formula & symmetry & system & theory & remark & result \\
\hline
PtCuTeS & I-4m2 & - & LAK & - & density of states within about 0.4 eV of the Fermi level 0.491 states/eV per atom \\
rutile VO$_2$ & - & neutral Vac$_{V}$, 24-atom cell & LDA & doubtful & density of states within about 0.4 eV of the Fermi level 0.406 states/eV per atom \\
3R-AgNiO$_2$ & R$\bar{3}$m & Ge$_{Ni}$, 14.3% Ge & r²SCAN & - & density of states within about 0.4 eV of the Fermi level 0.352 states/eV per atom; spin polarisation near the Fermi level 98.62 %; net spin moment of the cell 7 μB; largest spin moment on one atom 1.102 μB \\
BaAl$_5$O$_9$ & P6$_3$/mmc & - & PBE & doubtful & density of states within about 0.4 eV of the Fermi level 0.370 states/eV per atom \\
TaW$_2$ & Fmmm & neutral Ta$_{W}$, 36-atom cell & PBE & - & density of states within about 0.4 eV of the Fermi level 0.527 states/eV per atom \\
orthorhombic RuB$_2$ & - & Pd$_{Ru}$, 1 in 16 & PBEsol & - & density of states within about 0.4 eV of the Fermi level 0.287 states/eV per atom \\
In$_2$AlP$_2$Sb & P3m1 & - & r²SCAN & - & density of states within about 0.4 eV of the Fermi level 0.046 states/eV per atom \\
zinc-blende GaBi & F$\bar{4}$3m & Se$_{Bi}$, 6.25% Se & PBE & - & density of states within about 0.4 eV of the Fermi level 0.147 states/eV per atom \\
Nb2CAs MAX phase & P63/mmc & P substituting for As, 1 in 8 & PBEsol & - & density of states within about 0.4 eV of the Fermi level 0.354 states/eV per atom \\
Hf$_4$ZrCN$_4$ & R3m & As$_{N}$ (site 4 of 4), 25% As & SCAN & - & density of states within about 0.4 eV of the Fermi level 0.314 states/eV per atom \\
NbSiC$_2$ & P6$_3$mc & Ta$_{Nb}$ (site 2 of 2), 25% Ta & BLYP & - & density of states within about 0.4 eV of the Fermi level 0.406 states/eV per atom \\
MnB$_2$ & P6/mmm & C$_{B}$, 1 in 16 & PBEsol & - & density of states within about 0.4 eV of the Fermi level 0.336 states/eV per atom; net spin moment of the cell 0.000 μB; largest spin moment on one atom 2.218 μB \\